DFT results

compound; space group; system; method; result; expt.
trigonal MgIr₂Sn₂; P-3m1; -; DFT-PBEsol; "elastic stiffness coefficient c33 295.5 GPa; elastic stiffness coefficient c44 54.34 GPa; ν_VRH 0.320; longitudinal sound velocity v_l (polycrystalline) 4.328 km/s; transverse acoustic velocity v_T in polycrystalline form 2.227 km/s; Debye characteristic temperature from elastic data 280.0 K"; -
Sc5FeAg4; P4/mmm; -; DFT-PBEsol; "elastic stiffness coefficient c33 123.5 GPa; elastic stiffness coefficient c44 43.87 GPa; ν_VRH 0.340; longitudinal sound velocity v_l (polycrystalline) 4.731 km/s; transverse acoustic velocity v_T in polycrystalline form 2.331 km/s; Debye characteristic temperature from elastic data 295.8 K"; -
hexagonal TiNb₂AlC₂; P6₃/mmc; at the lattice parameters of TiMo₂AlC₂; DFT (r2SCAN); "elastic stiffness coefficient c33 454.4 GPa; elastic stiffness coefficient c44 194.5 GPa; ν_VRH 0.237; longitudinal sound velocity v_l (polycrystalline) 8.871 km/s; transverse acoustic velocity v_T in polycrystalline form 5.205 km/s; Debye characteristic temperature from elastic data 748.9 K"; -
rhombohedral CdGeCl₆; R-3; at the lattice parameters of CdSnCl₆; hybrid DFT (HSE06); "elastic stiffness coefficient c33 44.15 GPa; elastic stiffness coefficient c44 7.63 GPa; ν_VRH 0.261; longitudinal sound velocity v_l (polycrystalline) 2.942 km/s; transverse acoustic velocity v_T in polycrystalline form 1.674 km/s; Debye characteristic temperature from elastic data 187.9 K"; -
SrCl2; R-3m; -; rev-vdW-DF2; "elastic stiffness coefficient c33 16.90 GPa; elastic stiffness coefficient c44 7.58 GPa; ν_VRH 0.317"; SrCl2 (fluorite, Fm-3m): Poisson's ratio = 0.327 (single crystal, 298 K, isotropic Hill average from single-crystal elastic constants, Brillouin scattering)
hexagonal TaCuSi; P6₃/mmc; -; DFT-PBEsol; "elastic stiffness coefficient c33 244.1 GPa; elastic stiffness coefficient c44 130.3 GPa; ν_VRH 0.288; longitudinal sound velocity v_l (polycrystalline) 5.581 km/s; transverse acoustic velocity v_T in polycrystalline form 3.045 km/s; Debye characteristic temperature from elastic data 420.0 K"; -
Rb2CuAuC4; P4/mmm; -; BEEF-vdW; "elastic stiffness coefficient c33 291.5 GPa; elastic stiffness coefficient c44 1.53 GPa; ν_VRH 0.292"; -
ZrHfSnTe6; P3m1; -; BEEF-vdW; "elastic stiffness coefficient c33 16.24 GPa; elastic stiffness coefficient c44 5.06 GPa; ν_VRH 0.239"; -
trigonal Cu₂TiN₂; P-3m1; -; GAM; "elastic stiffness coefficient c33 172.2 GPa; elastic stiffness coefficient c44 28.80 GPa; ν_VRH 0.326; longitudinal sound velocity v_l (polycrystalline) 5.798 km/s; transverse acoustic velocity v_T in polycrystalline form 2.949 km/s; Debye characteristic temperature from elastic data 444.4 K"; -
rhombohedral KCdN₃O₆; R3; -; DFT-PBEsol; "elastic stiffness coefficient c33 38.59 GPa; elastic stiffness coefficient c44 17.64 GPa; ν_VRH 0.350; longitudinal sound velocity v_l (polycrystalline) 3.807 km/s; transverse acoustic velocity v_T in polycrystalline form 1.829 km/s; Debye characteristic temperature from elastic data 255.8 K"; -
tetragonal Cs₂SnBr₄I₂; I4/mmm; at the lattice parameters of Cs₂SnCl₄I₂; DFT (r2SCAN); "elastic stiffness coefficient c33 22.67 GPa; elastic stiffness coefficient c44 12.97 GPa; ν_VRH 0.345; longitudinal sound velocity v_l (polycrystalline) 2.455 km/s; transverse acoustic velocity v_T in polycrystalline form 1.193 km/s; Debye characteristic temperature from elastic data 120.1 K"; -
tetragonal Hf₅MoNi₄; P4/mmm; -; DFT (r2SCAN); "elastic stiffness coefficient c33 220.9 GPa; elastic stiffness coefficient c44 47.95 GPa; ν_VRH 0.362; longitudinal sound velocity v_l (polycrystalline) 4.236 km/s; transverse acoustic velocity v_T in polycrystalline form 1.971 km/s; Debye characteristic temperature from elastic data 260.7 K"; -